Relaxed structures from a DFT study of atomic N adsorbed on AlN(10-10), with one F on each top Al and one H on each top N

They can include metastable forms and reference structures, such as a clean host or a free molecule. Learned potentials proposed many of the starting structures, and made any amorphous part.

A slab (Al48F12H12N49, net moment 1 μB), relaxed in r2SCAN+rVV10 with the first 60 atoms held:
121
Lattice="10.556 0 0 -4.6852 8.7729 0 0 0 29" pbc="T T F"
F 1.662 0.183 5
F 4.399 1.645 5
F 7.137 3.107 5
F -0.681 4.57 5
F 2.057 6.031 5
F 4.794 7.494 5
H 8.136 1.237 5.637
H 0.318 2.699 5.636
H 3.056 4.161 5.636
H 5.794 5.623 5.637
H -2.025 7.085 5.637
H 0.713 8.548 5.637
Al 1.38 0.71 6.552
N 8.307 0.917 6.597
Al 4.118 2.172 6.552
N 0.489 2.379 6.597
Al 6.856 3.635 6.552
N 3.227 3.841 6.597
Al -0.963 5.097 6.552
N 5.964 5.304 6.597
Al 1.775 6.559 6.552
N -1.854 6.766 6.597
Al 4.513 8.021 6.552
N 0.884 8.228 6.597
Al 6.636 0.751 7.45
Al -1.182 2.213 7.45
Al 1.556 3.675 7.45
Al 4.294 5.137 7.45
Al -3.524 6.599 7.45
Al -0.787 8.061 7.45
N 3.015 0.944 7.467
N 5.753 2.406 7.467
N -2.066 3.868 7.467
N 0.672 5.33 7.467
N 3.41 6.792 7.467
N -4.408 8.254 7.467
Al 0 0 9.25
N 6.924 0.213 9.236
Al 2.738 1.462 9.25
N -0.894 1.675 9.236
Al 5.476 2.924 9.25
N 1.843 3.137 9.236
Al -2.342 4.386 9.25
N 4.581 4.599 9.236
Al 0.395 5.848 9.25
N -3.237 6.062 9.236
Al 3.133 7.311 9.25
N -0.499 7.524 9.236
Al 5.278 0.001 10.14
Al 8.015 1.463 10.14
Al 0.197 2.925 10.14
Al 2.935 4.387 10.14
Al 5.673 5.849 10.14
Al -2.146 7.311 10.14
N 1.646 0.213 10.15
N 4.383 1.675 10.15
N 7.121 3.137 10.151
N -0.697 4.6 10.151
N 2.041 6.062 10.15
N 4.779 7.524 10.15
Al 1.369 0.73 11.941
N 8.29 0.942 11.931
Al 4.107 2.193 11.939
N 0.475 2.405 11.929
Al 6.836 3.657 11.931
N 3.215 3.869 11.931
Al -0.977 5.123 11.931
N 5.955 5.337 11.937
Al 1.768 6.588 11.931
N -1.87 6.794 11.935
Al 4.502 8.041 11.939
N 0.861 8.254 11.936
Al 6.644 0.73 12.832
N 3.015 0.951 12.839
Al -1.168 2.186 12.828
N 5.752 2.407 12.845
Al 1.57 3.649 12.828
N 8.488 3.86 12.816
Al 4.307 5.12 12.832
N 0.68 5.327 12.816
N 3.409 6.793 12.844
N 6.141 8.258 12.839
Al -3.508 6.594 12.854
Al -0.791 8.045 12.853
Al 0.005 0.012 14.63
N 6.922 0.213 14.616
Al 2.725 1.464 14.63
N -0.892 1.681 14.62
Al 5.462 2.943 14.63
N 1.837 3.139 14.62
Al 8.162 4.409 14.565
N 4.582 4.601 14.616
Al 0.405 5.904 14.565
N -3.23 6.065 14.639
Al 3.125 7.332 14.63
N -0.507 7.52 14.639
N 1.661 0.183 15.438
N -0.685 4.576 15.433
Al 8.027 1.442 15.526
N 4.399 1.651 15.487
Al 0.224 2.876 15.548
N 7.146 3.114 15.468
Al 2.946 4.366 15.526
Al 5.687 5.832 15.536
N 2.046 6.028 15.468
N 4.789 7.497 15.487
Al 0.599 8.752 15.535
Al -2.088 7.205 15.734
H 1.529 0.43 16.424
H 4.218 1.966 16.447
H 6.973 3.452 16.422
N -1.13 5.411 16.447
H 1.861 6.36 16.421
H 4.629 7.823 16.447
F 8.297 0.931 17.085
F 3.22 3.856 17.084
F 5.991 5.278 17.077
F 0.889 8.19 17.077
F 0.406 2.533 17.157
H -0.937 5.051 17.387
F -2.24 7.483 17.389

A slab (Al48F12H12N49, net moment 1 μB), relaxed in r2SCAN+rVV10 with the first 60 atoms held:
121
Lattice="10.556 0 0 -4.6852 8.7729 0 0 0 29" pbc="T T F"
F 1.662 0.183 5
F 4.399 1.645 5
F 7.137 3.107 5
F -0.681 4.57 5
F 2.057 6.031 5
F 4.794 7.494 5
H 8.136 1.237 5.637
H 0.318 2.699 5.636
H 3.056 4.161 5.636
H 5.794 5.623 5.637
H -2.025 7.085 5.637
H 0.713 8.548 5.637
Al 1.38 0.71 6.552
N 8.307 0.917 6.597
Al 4.118 2.172 6.552
N 0.489 2.379 6.597
Al 6.856 3.635 6.552
N 3.227 3.841 6.597
Al -0.963 5.097 6.552
N 5.964 5.304 6.597
Al 1.775 6.559 6.552
N -1.854 6.766 6.597
Al 4.513 8.021 6.552
N 0.884 8.228 6.597
Al 6.636 0.751 7.45
Al -1.182 2.213 7.45
Al 1.556 3.675 7.45
Al 4.294 5.137 7.45
Al -3.524 6.599 7.45
Al -0.787 8.061 7.45
N 3.015 0.944 7.467
N 5.753 2.406 7.467
N -2.066 3.868 7.467
N 0.672 5.33 7.467
N 3.41 6.792 7.467
N -4.408 8.254 7.467
Al 0 0 9.25
N 6.924 0.213 9.236
Al 2.738 1.462 9.25
N -0.894 1.675 9.236
Al 5.476 2.924 9.25
N 1.843 3.137 9.236
Al -2.342 4.386 9.25
N 4.581 4.599 9.236
Al 0.395 5.848 9.25
N -3.237 6.062 9.236
Al 3.133 7.311 9.25
N -0.499 7.524 9.236
Al 5.278 0.001 10.14
Al 8.015 1.463 10.14
Al 0.197 2.925 10.14
Al 2.935 4.387 10.14
Al 5.673 5.849 10.14
Al -2.146 7.311 10.14
N 1.646 0.213 10.15
N 4.383 1.675 10.15
N 7.121 3.137 10.151
N -0.697 4.6 10.151
N 2.041 6.062 10.15
N 4.779 7.524 10.15
Al 1.366 0.738 11.935
N 8.301 0.951 11.94
Al 4.103 2.206 11.936
N 0.473 2.409 11.938
Al 6.84 3.649 11.933
N 3.196 3.871 11.943
Al -0.971 5.114 11.939
N 5.945 5.323 11.926
Al 1.77 6.58 11.935
N -1.865 6.792 11.928
Al 4.497 8.045 11.935
N 0.881 8.257 11.922
Al 6.652 0.734 12.832
N 3.016 0.957 12.82
N 5.749 2.406 12.847
N 8.487 3.853 12.819
Al 4.3 5.115 12.833
N 0.676 5.335 12.844
Al 7.038 6.578 12.815
N 3.412 6.795 12.845
Al -0.775 8.065 12.803
N 6.143 8.25 12.822
Al -1.153 2.191 12.863
Al 1.55 3.643 12.876
N 6.939 0.22 14.617
Al 2.751 1.447 14.617
Al 5.465 2.945 14.633
Al 8.169 4.387 14.578
N 4.569 4.592 14.618
Al 0.407 5.966 14.59
N 7.305 6.043 14.588
Al 3.131 7.334 14.629
N -0.477 7.588 14.575
Al 5.876 8.748 14.611
N -0.864 1.657 14.664
N 1.825 3.095 14.671
N 1.692 0.118 15.4
N -0.794 4.828 15.427
Al 5.301 0.003 15.531
Al 8.039 1.441 15.544
N 4.403 1.659 15.498
N 7.145 3.104 15.476
Al 2.931 4.358 15.533
Al 5.685 5.816 15.528
N 2.053 6.038 15.474
Al -2.091 7.231 15.501
N 4.796 7.482 15.485
Al 0.337 2.608 15.769
H 1.552 0.386 16.383
H 6.998 3.447 16.432
H 1.892 6.373 16.43
H 4.64 7.816 16.443
H 4.214 1.98 16.454
N -0.43 4.135 16.529
F 8.32 0.925 17.1
F 3.162 3.889 17.112
F 5.971 5.269 17.071
F -1.873 6.9 17.111
F 0.914 8.201 17.064
F 0.824 1.831 17.174
H 0.037 4.715 17.231
